Computed values

compound, space group, method, remark, formation energy per atom [eV atom⁻¹]
Pt₂FeCo, Imm2, DFT-LDA, doubtful: it includes the strain energy of another functional's geometry, 0.03